Calculated properties

Formula & Symmetry & System & Method & Remark & Result \\
\hline
gas-phase ligand exchange PtH(CH3)2Cp + BH3 → PtH2(CH3)Cp + BH2CH3 & - & - & ωB97X-D3(BJ) & - & R_Pt–C (reacting bond in reactant 1) 2.05 Å; MBO(Pt–C) for the reacting bond in the first reactant 0.91; Pt partial charge in the first reactant (Hirshfeld scheme) 0.42 e; length of the boron–hydrogen bond that reacts in the second reactant 1.20 Å; B–H Mayer bond order in the second reactant (reacting bond) 0.98; Hirshfeld charge of the boron atom in the second reactant 0.18 e \\
bare (0001)-oriented titanium surface & - & ordered monolayer of the phosphonic acid C8H19O3P (R-PO(OH)2 → RPO3H* + ½ H2, R = octyl), packing density 3.85 molecules/nm², 2 per supercell & rev-vdW-DF2 & this kind of calculation missed its lab check; r2SCAN+rVV10's magnetism here may be an artefact; a packing with broken molecules is lower, so the layer may not last; without spin, though the layer may be magnetic & film thickness from the topmost atom of the uncoated substrate to the topmost atom of the monolayer, ignoring hydrogen 10.3 Å \\
gas-phase ion-pair formation e⁻ + Co(CO)2(NO)(PMe3) → Co(CO)(NO)(PMe3)⁻ + CO⁺ + e⁻ & - & - & PBE0-D3(BJ)//ωB97X-D3(BJ) & not checked against measurements & E$_{th}$ (thermochemical, 0 K) 14.72 eV \\
thermal ALD of Ir on Ir(100) from Ir(acac)(CO)2, then N2H4 & - & doses: 10 Pa for 2 s then 100 Pa for 10 s, with 5 s purges, acac: acetylacetonate & a mean-field microkinetic model on r²SCAN+rVV10//rev-vdW-DF2 (worse than guessing on published processes) & this model missed its lab check; the model has no sink for the precursor's carbon, so any that stays limits growth; self-limited growth & net Ir growth per cycle at 400 °C 1.2 atoms/nm² \\
Ta$_{5}$N$_{6}$ & P6$_{3}$/mcm & palladium at the tantalum position, most stable of the symmetry-inequivalent sites & r²SCAN & - & net Bader charge of palladium 0.36 e; local magnetic moment on Pd 0 Bohr magnetons; V$_{rel}$ 4.5 Å3; nearest Pd–N separation 2.26 Å; nearest Pd–Ta separation 2.74 Å \\
α-cristobalite SiO$_{2}$(101) with a single-silanol surface concentration of 4.9 × 10¹⁴ cm⁻² & - & reaction O-Zr(NEtMe)3* → O-ZrH(NEtMe)2* + MeN=CHMe (β-hydride elimination; following O-H* + Zr(NEtMe)4 → O-Zr(NEtMe)3* + HNEtMe; the grafted Zr is bonded to one O and one OH of the surface), 1.63 nm² surface cell & HSE06-D3(BJ)//r²SCAN+rVV10 & - & vacuum-aligned lowest empty level of the slab after reaction and purge of any gaseous product -1.44 eV \\
SnO$_{2}$ (tin(IV) oxide) & P4$_{2}$/mnm & rutile-type, pulled along [001] with all other stress components at zero & RPBE & past the first instability in r2SCAN & σ$_{true}$ at 22.5% tensile strain 27.1 GPa; σ$_{true}$ at 25% tensile strain 27.4 GPa; σ$_{true}$ at 27.5% tensile strain 27.5 GPa; σ$_{true}$ at 30% tensile strain 27.3 GPa; σ$_{true}$ at 32.5% tensile strain 26.9 GPa \\
amorphous InZnO_x (In/Zn = 1/2) & - & Zn atom (neighbours O at 1.99, 2.08, 2.11 and 2.20 Å; H at 1.62 Å; nearest metal Zn at 3.05 Å; 1.62 Å from the defect) at an O vacancy holding two H (charge 0; as two H on metals; the missing O was bonded to 1 In and 3 Zn; nearest metals Zn at 1.8 Å, In at 1.8 Å, Zn at 2.2 Å, Zn at 2.7 Å and In at 3.2 Å) & LAK ΔSCF on r²SCAN geometries & not checked against measurements; a learned potential made the glass & Zn 2p binding energy relative to the average for zinc in the defect-free film 0.00 eV \\
substitutional F at the O site in amorphous In$_{2}$O$_{3}$ & - & - & HISS & a learned potential made the glass; not checked against measurements; the sites that gave a value needn't be typical; some of the neutral vacancies are shallow in r2SCAN, and may ionise in a larger cell & standard deviation over sites of the Fermi level, counted upwards from the conduction band minimum, at which the ion takes two electrons and parts into a neutral O vacancy and a distant ion (charge +1) 0.27 eV \\
Cu (copper) & Fm$\bar{3}$m & ordered alloy formed by replacing 1 out of every 16 Cu atoms with Mo, Cu$_{15}$Mo cell with Im-3m symmetry, no net charge & RPBE & - & average cell edge a reduced to the host unit cell 3.704 Å \\
amorphous In-Ga oxide (In:Ga = 3:1) & - & In atom (bonded to 6 O; 2.77 Å from the defect) at interstitial H (charge +1; as a hydroxyl; nearest metals In at 2.6 Å, In at 2.6 Å, In at 2.6 Å, In at 2.8 Å and In at 3.2 Å) & r²SCAN & not checked against measurements; a learned potential made the glass; includes a lasting rearrangement of the glass; without the cell's charged background, about 0.2 eV higher per unit of positive charge; with the core hole its sign may differ & initial-state In 1s core-level binding energy shift relative to the In average in the defect-free film 0.18 eV; ΔE$_{B}$(In 1s, initial state) with respect to the same site in the defect-free cell 0.32 eV \\
bare monoclinic HfO2(-111) & - & C atom (bonded to 3 H and N; one of 2 alike) of intact adsorbed HNMe2, coverage 0.76 per nm² & HSE06 ΔSCF on r²SCAN+rVV10 geometries & not checked against measurements & C 1s CLS referenced to C bonded to 3 H and N in free HNMe2 molecule -0.06 eV \\
ZrSSe monolayer on a GaSe monolayer in AbbA BcA stacking, with ZrSSe ordered S-Zr-Se from the bottom & - & sites labeled bottom to top, uppercase for anions and lowercase for cations, strained to the same lattice parameter & rev-vdW-DF2 & not checked against measurements; sensitive to the choice of valence shells & perpendicular distance between facing atomic planes of neighbouring layers 3.080 Å \\
ZrO$_{2}$($\bar{1}$11) (monoclinic, clean surface) & - & Zn atom (bonded to 3 O of the surface) of the adsorbed product of the step ZnEt* → Zn* + Et* (earlier: ZnEt2 dissociates at its bond to Et), adsorbed at a surface density of 0.75 × 10¹⁴ per cm² & r²SCAN on r²SCAN+rVV10 geometries & the product may have lower forms; less sure, as electrons probably drifted into a level that the hole pulls down & QTAIM charge of Zn in the presence of the core hole, including the hole's charge 1.68 e; core-hole-induced increase in the adsorbate's Bader electron count (overestimates CT) 0.35 \\
α-aluminum(III) oxide & R$\bar{3}$c & complex formed by nitrogen at the oxygen position and silicon at the aluminum position, defect charge -2, C1 point symmetry & RPBE at r²SCAN's lattice & - & N-Si bond distance at the defect site 1.695 Å \\
o-phase Hf$_{0.5}$Zr$_{0.5}$O$_{2}$(100) on an amorphous SiO$_{2}$ layer & - & O vacancy with added F (charge +1; 0.4 Å into the orthorhombic Hf0.5Zr0.5O2 from the interface; nearest its centre are F at 0.0 Å, Zr at 2.1 Å and Hf at 2.1 Å) in a stack & PBEsol on HSE06 geometries & atoms' shifts narrowly missed their lab check; one small model of the interface; the alloy is an ordered stand-in & initial-state shift in the 1s binding energy of one oxygen atom caused by the defect centered 3.3 Å away 0.19 eV; change in O 1s binding energy on introducing the defect (initial-state model, 2-atom average at 3.6 Å from the defect centre) 0.15 eV; initial-state shift in the 2p binding energy of one silicon atom caused by the defect centered 3.7 Å away 0.18 eV \\